1T-NbSe2 [P-3m1] by vdW-DF → density of states within about 0.4 eV of the Fermi energy 0.560 states/eV per atom
Ta4TiRu7 [P3m1] by DFT-PBEsol → density of states within about 0.4 eV of the Fermi energy 1.088 states/eV per atom
rhombohedral NbTa3C4 [No. 166], N replacing C (NC) (site 4 of 5), doped with 12.5% nitrogen by DFT-r2SCAN → density of states within about 0.4 eV of the Fermi energy 0.325 states/eV per atom
rhombohedral VTa2TiC3 [No. 160], neutral interstitial Ta (Ta_i), 28 atoms/cell by DFT-HSE06 → density of states within about 0.4 eV of the Fermi energy 0.339 states/eV per atom
cubic Sn2Ir [No. 225], W replacing Sn (WSn), 1 out of 16 by DFT-PBEsol → density of states within about 0.4 eV of the Fermi energy 0.380 states/eV per atom
orthorhombic MoTi3C3 [No. 63], S replacing C (SC) (site 2 of 2), 1 out of 12 by DFT-PBEsol → density of states within about 0.4 eV of the Fermi energy 0.430 states/eV per atom
BaIrNiAs2 [I-4m2] by DFT-HSE06 → density of states within about 0.4 eV of the Fermi energy 0.624 states/eV per atom
tetragonal GaCoV2 [No. 123], neutral missing Ga atom (Va_Ga), 32 atoms/cell by DFT-PBEsol → density of states within about 0.4 eV of the Fermi energy 1.136 states/eV per atom
trigonal Al2MoNb3C2 [No. 156], Cr replacing Nb (CrNb) (site 1 of 3), 1 out of 12 by DFT-HSE06 → density of states within about 0.4 eV of the Fermi energy 0.315 states/eV per atom
SrFe12O19 [P63/mmc], neutral O vacancy (site 5 of 5), 64-atom cell by DFT-r2SCAN → density of states within about 0.4 eV of the Fermi energy 0.320 states/eV per atom, spin polarisation of the electronic states near the Fermi level -53.33 %, total magnetization of the cell 117.9 μ_B, largest atomic spin magnetic moment 4.097 μ_B
tetragonal MoTaN [No. 129], Se replacing N (SeN), doped with 6.25% selenium by DFT-PBEsol → density of states within about 0.4 eV of the Fermi energy 0.296 states/eV per atom
Ta2NbMoCo12 [C2], neutral Ta vacancy, 32-atom cell by DFT-r2SCAN → density of states within about 0.4 eV of the Fermi energy 0.772 states/eV per atom, spin polarisation of the electronic states near the Fermi level -50.02 %, total magnetization of the cell 18.63 μ_B, largest atomic spin magnetic moment 1.483 μ_B
trigonal AlNi [No. 164], In replacing Al (InAl) (next to 9 Al and 3 Ni), 1 out of 27 by DFT-r2SCAN → density of states within about 0.4 eV of the Fermi energy 0.708 states/eV per atom
orthorhombic Pd3MnLa2Sb4 [No. 21] by v2-sregTM (remark: not the ground state) → density of states within about 0.4 eV of the Fermi energy 0.517 states/eV per atom, spin polarisation of the electronic states near the Fermi level -27.82 %, largest atomic spin magnetic moment 3.621 μ_B
hexagonal Pd6BaSb4 [No. 187], Ge replacing Sb (GeSb) (9-fold site), 1 out of 12 by DFT-HSE06 → density of states within about 0.4 eV of the Fermi energy 0.373 states/eV per atom
SrAu2Ag2 [I4/mmm], In substituting for Ag, 1 in 10 by DFT-r2SCAN → density of states within about 0.4 eV of the Fermi energy 0.359 states/eV per atom
rhombohedral PdTe [No. 166], As replacing Te (AsTe), 1 out of 14 by rVV10 → density of states within about 0.4 eV of the Fermi energy 0.555 states/eV per atom
Mg15Bi [P-6m2], In substituting for Mg (site 2 of 5), 1 in 30 by v2-sregTM → density of states within about 0.4 eV of the Fermi energy 0.433 states/eV per atom
tetragonal Ru6MoNb [No. 123], W replacing Nb (WNb), 1 out of 4 by DFT-r2SCAN → density of states within about 0.4 eV of the Fermi energy 0.961 states/eV per atom
GaCr2C MAX phase [No. 194], O replacing C (OC), 1 out of 8 by DFT-PBEsol → density of states within about 0.4 eV of the Fermi energy 0.947 states/eV per atom, spin polarisation of the electronic states near the Fermi level 1.05 %, total magnetization of the cell 0.320 μ_B, largest atomic spin magnetic moment 0.307 μ_B
IrIn2 [Fm-3m] by DFT-r2SCAN → density of states within about 0.4 eV of the Fermi energy 0.460 states/eV per atom, G_VRH 35.99 GPa, polycrystalline Young's modulus (Hill) 98.13 GPa, elastic stiffness coefficient c11 166.1 GPa, elastic stiffness coefficient c12 96.52 GPa, elastic stiffness coefficient c44 36.82 GPa
MnFe3Ni2 [P4mm], Pt substituting for Ni (next to 6 Fe, 4 Mn and 4 Ni), 12.5% Pt by DFT-r2SCAN (remark: doubtful: it relaxed to a cell whose proportions differ from the given one's by over 8%) → density of states within about 0.4 eV of the Fermi energy 0.732 states/eV per atom, spin polarisation of the electronic states near the Fermi level -63.15 %, total magnetization of the cell 56.86 μ_B, largest atomic spin magnetic moment 3.707 μ_B
Ba3Ti2MoO9 [P-3m1], neutral O vacancy (next to 2 Ti), 30-atom cell by DFT-r2SCAN → density of states within about 0.4 eV of the Fermi energy 0.365 states/eV per atom
tetragonal PdCoZr4 [No. 124] by DFT (LDA) → density of states within about 0.4 eV of the Fermi energy 1.172 states/eV per atom
tetragonal Ga3InAu4Sr2 [No. 115], neutral missing Ga atom (VGa) (4-fold site), 30 atoms/cell by DFT-r2SCAN → density of states within about 0.4 eV of the Fermi energy 0.440 states/eV per atom
HfTiW14 [Cmmm], neutral W vacancy (site 5 of 6), 32-atom cell by r²SCAN+SOC → density of states within about 0.4 eV of the Fermi energy 0.561 states/eV per atom
monoclinic Mo2Nb5Ti5 [No. 12] by OFR2 → density of states within about 0.4 eV of the Fermi energy 1.438 states/eV per atom
monoclinic Al5GaFe10 [No. 5], neutral antisite Al on the Fe sublattice (AlFe) (14-fold site), 32 atoms/cell by DFT-HSE06 → density of states within about 0.4 eV of the Fermi energy 0.324 states/eV per atom, spin polarisation of the electronic states near the Fermi level -35.58 %, total magnetization of the cell 47.09 μ_B, largest atomic spin magnetic moment 2.938 μ_B
orthorhombic AuSbTe2 [No. 65], neutral antisite Sb on the Te sublattice (SbTe), 32 atoms/cell by MVS → density of states within about 0.4 eV of the Fermi energy 0.403 states/eV per atom
orthorhombic MnTi2CrZr2 [No. 63] by DFT-PBEsol → density of states within about 0.4 eV of the Fermi energy 1.099 states/eV per atom, G_VRH 34.99 GPa, polycrystalline Young's modulus (Hill) 97.17 GPa, largest normal-mode wavenumber at the simulation cell's Brillouin-zone center 313.5 cm^-1, Hill-averaged Poisson ratio 0.389, polycrystalline longitudinal elastic wave velocity vl 5.389 km/s
monoclinic Ti6C3SO [No. 5] by BLYP → density of states within about 0.4 eV of the Fermi energy 0.509 states/eV per atom, alloy formation enthalpy from the C2/m parent compounds Ti6C3O2 and Ti6C3S2 59.02 meV/atom
tetragonal GaZn3Ag12 [No. 123], neutral missing Ag atom (VAg) (site 4 of 5), 32 atoms/cell by DFT (LDA) → density of states within about 0.4 eV of the Fermi energy 0.281 states/eV per atom